| Crystal | Symmetry | System | Theory | Remark | Result |
|---|---|---|---|---|---|
| Pt3S5Te | - | neutral missing S atom (v_{S}) (site 3 of 5) in a sheet, relative to the pure elements, supercell of 27 atoms | HSE06 | - | formation energy 2.0 eV |
| Ir8Mg | I4/mmm | - | SevenNet-0 (machine-learned potential) | - | shear modulus (Hill average) 71.98 GPa; Young's modulus (Hill average) 194.4 GPa; elastic constant C11 333.9 GPa; elastic constant C12 123.1 GPa; elastic constant C13 186.1 GPa; elastic constant C33 293.7 GPa |
| FeCoSi | P-62m | - | HISS | - | density of states within about 0.2 eV of the Fermi level 0.243 states/eV per atom; spin polarisation near the Fermi level -5.24 %; largest spin moment on one atom 2.760 μB |
| Cs4H5K | - | (11-20) slab, film thickness ~9 Å, plane indexed on the ordered lattice | HSE06 | - | calculated band gap 2.9 eV |
| SrMnF6 | R-3m | (11-20) surface, 3.6 Å film | PBEsol+U | - | surface energy 0.3 J/m2 |
| CdO | P63/mmc | - | PBEsol | - | density of states within about 0.2 eV of the Fermi level 0.152 states/eV per atom; mean Fermi velocity 1.739 10⁵ m/s |
| In6GaBi | P4/mmm | - | HSE06 | - | density of states within about 0.4 eV of the Fermi level 0.410 states/eV per atom |
| Zn3Sn2SiO9 | C2 | - | PBEsol+D3 | doubtful | hole mass (harmonic mean over directions) 1.859 m_e |
| BiGa2Sr5 | I4/mcm | substitutional Sn on the Ga site (Sn_{Ga}) (site 2 of 2), with 25% tin | PBEsol | - | density of states within about 0.4 eV of the Fermi level 0.738 states/eV per atom |
| Co8N(111) | Fm-3m | 16.4 Å slab | PBEsol | - | mean distance to the nearest neighbour 1.977 Å; distance between the film's outermost nuclei 14.30 Å; shortest distance between two atoms 1.812 Å |
| Zr2PtNiGe4 | Pm | - | HSE12s | - | density of states within about 0.4 eV of the Fermi level 0.349 states/eV per atom |
| Cl2S2U | R-3m | - | MS2 | - | calculated band gap 0.7 eV |
| SrNbO3 | Pnma | - | r2SCAN+rVV10 | - | formation energy -3.2 eV/atom |
| BaLa2O4 | Cmcm | substitutional P on the O site (P_{O}) (next to 2 Ba and 2 La), with 6.25% phosphorus | LDA | - | net spin moment of the cell 1.004 μB; largest spin moment on one atom 0.295 μB |
| HfScTe4 | P2/m | substitutional Nb on the Hf site (Nb_{Hf}), 1 in every 4 substituted | HSE06+D3(BJ) | - | density of states within about 0.4 eV of the Fermi level 0.255 states/eV per atom |
| Ba2MgSr | P4/mmm | substitutional Pb on the Mg site (Pb_{Mg}), 1 in every 8 substituted | HSE06 | - | density of states within about 0.4 eV of the Fermi level 0.998 states/eV per atom |
| Co2La3Sn7 | P2/m | neutral antisite Sn on the Co sublattice (Sn_{Co}), 24 atoms/cell | HSE06 | - | density of states within about 0.4 eV of the Fermi level 0.349 states/eV per atom |
| RhAl3S6 | R-3 | (11-20) surface, 9.0 Å film | SevenNet-l3i5+D3(BJ) (machine-learned potential) | - | surface energy 0.8 J/m2 |
| AgAu3Pd20 | I4/mmm | - | HSE06 | - | calculated band gap 0.0 eV |
| BaLa2ZnO5 | I4/mcm | Au substituting for Zn, 1 in 4 | PBEsol+D3(BJ) | - | net spin moment of the cell 1 μB; largest spin moment on one atom 0.308 μB |
| Fe2CoNi | R3m | (11-20) surface, 3.7 Å film | HISS | - | work function 3.9 eV |
| Mo2Ta3W | Cmmm | - | EAM (force field) | without LO-TO splitting | highest zone-center phonon frequency 218 cm-1 |
| LaRhSb2(100) | P4/nmm | 13.1 Å slab | HSE06 | doubtful: it includes the strain energy of another functional's geometry | surface energy 0.8 J/m2 |
| Cl6CsInV | P312 | - | PBEsol+DMFT | not the ground state | largest lasting moment of a d shell in the paramagnet 2.969 μB; largest instantaneous moment of a d shell 3.053 μB |